DFT results

* clean Si(100)-p(2×2) buckled-dimer surface after addition of 5.1 F atoms per nm², recoil ejection of F from the surface, kick along the outward normal to the F atom, which has 1 F-Si bond to the surface and is outermost, 1.18 nm² cell at 0 K: RPBE on r2SCAN geometries (remark: the same calculation in r2SCAN missed its lab check on differences between elements' cohesive energies) unrelaxed removal energy of neutral F (all atoms fixed) 5.50 eV
* rearranged form of bare β-Si3N4(0001), recoil ejection of N from the surface, kick 25° from the outward normal at a random open azimuth to the N atom, which has 2 N-Si bonds to the surface and is outermost, 1.50 nm² cell at 0 K: RPBE on r2SCAN geometries (remark: not checked against measurements) unrelaxed removal energy of neutral N (all atoms fixed) 7.21 eV
* initially bare monoclinic HfO2(-111), then modified (O replaced by 2 Cl: 0.8 per nm²), recoil ejection of Cl from the surface, kick along the outward normal to the Cl atom, which has 2 Cl-Hf bonds to the surface and lies 0.20 Å below the highest atom, 1.31 nm² cell at 0 K: r2SCAN+rVV10 on r2SCAN geometries (remark: not checked against measurements) unrelaxed removal energy of neutral Cl (all atoms fixed) 5.83 eV
* adsorbate-free AlN(10-10), recoil ejection of N from the surface, kick along the outward normal to the N atom, which has 4 N-Al bonds to the surface and lies 0.84 Å below the highest atom, 0.93 nm² cell at 0 K: r²SCAN (remark: not checked against measurements) unrelaxed removal energy of neutral N (all atoms fixed) 10.15 eV
* initially bare TiN(100), then modified (N replaced by O: 8.4 per nm²), recoil ejection of O from the surface, kick along the outward normal to the O atom, which has 5 O-Ti bonds to the surface and lies 0.18 Å below the highest atom, 0.71 nm² cell at 0 K: r2SCAN+rVV10 on r2SCAN geometries (remark: not checked against measurements) unrelaxed removal energy of neutral O (all atoms fixed) 8.56 eV
* uncovered Al(111) substrate, recoil ejection of Al from the surface, kick 50° from the outward normal at a random open azimuth to the Al atom, which has 9 Al-Al bonds to the surface and is outermost, 0.83 nm² cell at 0 K: r2SCAN+rVV10 on r2SCAN geometries (remark: the same calculation in r2SCAN missed its lab check on differences between elements' cohesive energies) unrelaxed removal energy of neutral Al (all atoms fixed) 4.36 eV
* fluorinated α-Al2O3(0001), with 5.1 terminal F and 5.1 bridging F per nm², recoil ejection of F from the surface, kick along the outward normal to the F atom, which has 1 F-Al bond to the surface and is outermost, 1.37 nm² cell at 0 K: PBEsol on r2SCAN geometries (remark: not checked against measurements) unrelaxed removal energy of neutral F (all atoms fixed) 7.23 eV
* uncovered Cu(110) substrate, recoil ejection of Cu from the surface, kick along the outward normal to the Cu atom, which has 11 Cu-Cu bonds to the surface and lies 1.14 Å below the highest atom, 0.72 nm² cell at 0 K: r²SCAN (remark: this method missed its lab check on differences between elements' cohesive energies) unrelaxed removal energy of neutral Cu (all atoms fixed) 4.96 eV
* dimerized Si0.5Ge0.5(100) (2×1) precovered with one H per dimer atom and loaded with an additional 2.4 HF per nm², recoil ejection of GeH2 from the surface, kick along the outward normal to the group GeH2 as a whole, which has 1 Ge-Si and 1 Ge-Ge bonds to the surface and whose Ge lies 2.98 Å below the highest atom, 1.22 nm² cell at 0 K: r²SCAN (remark: not checked against measurements) energy to remove a neutral GeH2 fragment to infinity without any relaxation 4.42 eV
* α-cristobalite SiO2(101) with 4.9 single silanols per nm², recoil ejection of O from the surface, kick along the outward normal to the O atom, which has 2 O-Si bonds to the surface and lies 1.50 Å below the highest atom, 1.63 nm² cell at 0 K: HSE06 on r2SCAN geometries (remark: not checked against measurements) unrelaxed removal energy of neutral O (all atoms fixed) 9.33 eV